{"compound": "gas-phase reaction WCl5 + SiF(OH)(OSiH3)2 → W(OSiF(OSiH3)2)Cl4 + HCl", "system": "second reactant: a molecular model of a silanol beside a fluoride; surface modeled: silica", "method": "r2SCAN-D4//ωB97X-D3(BJ)", "remark": "not checked against measurements; strong spin-orbit coupling is left out", "enthalpy of reaction at 298 K [kJ/mol]": -36.0}
{"compound": "amorphous SiO₂ with 4.1 OH/nm²", "system": "butanal adsorbed, in-plane cell area 1.45 nm²", "method": "r2SCAN+rVV10", "remark": "not checked against measurements; one patch of a glass that a learned potential made; the slab has a lower form", "energy change on adsorption of the intact molecule (negative if bound) [eV]": -1.19}
{"compound": "the reaction CH3C(CH2)NCCH3* → CH3C(CH)NCCH3* + H* on Si-terminated CoSi2(111)", "method": "r2SCAN+rVV10//rev-vdW-DF2", "remark": "the same calculation in rev-vdW-DF2 missed its lab check", "Ea from the adsorbed reactant [eV]": 0.29}
{"compound": "surface step AlH₂(N(CH₃)₃)* → AlH(N(CH₃)₃)* + H* on the Mo(110) surface", "method": "r2SCAN+rVV10//rev-vdW-DF2", "remark": "this method puts whole depositions too far uphill", "reaction energy E_rxn, non-interacting separate adsorbates [eV]": -0.22}
{"compound": "Pt(MeCp)Me3 adsorbed on hydroxylated anatase TiO2(001), with 4.7 terminal OH per nm²", "system": "coverage 0.78 per nm², intact", "method": "HSE06-D3//r2SCAN+rVV10", "remark": "not checked against measurements; the real surface's reconstruction is left out", "adsorption energy (negative if bound) [eV]": -0.92}
{"compound": "InGaZnO₄ in the amorphous phase", "system": "O atom (bonded to 2 In and 2 Ga; 3.74 Å from the defect) at an O vacancy (charge 0; the missing O was bonded to 2 In, 1 Ga and 1 Zn; nearest metals In at 1.9 Å, Zn at 2.0 Å, Ga at 2.0 Å, In at 2.1 Å and Zn at 3.3 Å)", "method": "r²SCAN", "remark": "such values missed their lab check; a learned potential made the glass", "¹⁷O quadrupolar coupling constant C_Q [MHz]": 2.69, "electric field gradient asymmetry parameter": 0.59}
{"compound": "the gas-phase oxidative addition Ru(CO)4 + SiH2Cl2 → Ru(SiH2Cl)Cl(CO)4", "method": "transition-state theory with Eckart tunneling on CCSD(T)//ωB97X-D3(BJ)", "remark": "the same calculation in ωB97M-V missed its lab check on rates; overstated, as the saddle lies below the reactants; may be far slower at low pressure; its basis overbinds saddles with such heavy atoms, so the barrier is probably too low", "log10 k at 100 °C (high-pressure limit, k in cm³ molecule⁻¹ s⁻¹)": -15.6, "log10 k at 200 °C (high-pressure limit, k in cm³ molecule⁻¹ s⁻¹)": -15.6, "log10 k at 300 °C (high-pressure limit, k in cm³ molecule⁻¹ s⁻¹)": -15.5, "log10 k at 400 °C (high-pressure limit, k in cm³ molecule⁻¹ s⁻¹)": -15.4}
{"compound": "NbCl₅ adsorbed on the (101̄2) facet of NbSi₂ with Si as the terminating layer", "method": "rev-vdW-DF2", "ZPE change on adsorption [eV]": 0.03, "net Bader charge of the adsorbate [e]": -1.52, "ΔΦ upon adsorption (1 adsorbate per 1.53 nm²) [eV]": 0.59, "top harmonic vibrational frequency of the adsorbed species [cm⁻¹]": 326}
{"compound": "amorphous mixed oxide of indium, gallium and zinc in the atomic proportions 1:2:1", "system": "O atom (bonded to 2 In and 1 Zn; 2.87 Å from the defect) at interstitial H (charge -1; as H on metal; nearest metals Zn at 1.7 Å, Ga at 1.9 Å, Zn at 2.6 Å, Ga at 2.9 Å and In at 3.0 Å)", "method": "r²SCAN", "remark": "not checked against measurements; a learned potential made the glass; usually not the lowest form at this charge; includes a lasting rearrangement of the glass; without the cell's charged background, about 0.2 eV higher per unit of positive charge; with the core hole its sign may differ", "initial-state O 1s core-level binding energy shift relative to the O average in the defect-free film [eV]": -0.29, "O 1s binding energy shift without final-state effects, relative to the same atom in the absence of the defect [eV]": -0.25}
{"compound": "diamond cubic Si", "space_group": "Fd3̄m, cubic", "system": "pair made of C on a lattice site and Zn on a lattice site, charge -1, spin 1/2, about Cs symmetry, nucleus: C with 3 Si at 1.93 to 1.94 Å and 1 Zn at 2.12 Å, part of the defect, 3.99 Å from the atom with the most spin", "method": "DD-PBE0 on HSE06 geometries", "¹³C isotropic hyperfine parameter a_iso [MHz]": -2.35, "¹³C anisotropic hyperfine parameter b (A∥ = a + 2b) [MHz]": 1.17, "integrated spin magnetization in the atom's Voronoi volume [electrons]": 0.008}
{"compound": "H + MoF₅ → HF + MoF₄ (abstraction, gas phase)", "method": "PW6B95-D3(BJ)//ωB97X-D3(BJ)", "remark": "the same calculation in ωB97M-V missed its lab check on activation energies", "activation enthalpy at 298 K relative to the separated reactants on the triplet surface [kJ/mol]": 26.4}
{"compound": "the gas-phase ion-pair formation e⁻ + Zn(nBu) → Zn⁺ + nBu⁻ + e⁻", "method": "PBE0-D3(BJ)//ωB97X-D3(BJ)", "remark": "not checked against measurements", "thermochemical threshold Eth(0 K) [eV]": 9.95}